Crystal	Symmetry	Method	Mean distance from Sb to its 8 nearest neighbours [Å]
Bi1 Li9 Sb2	Immm	r2SCAN	2.842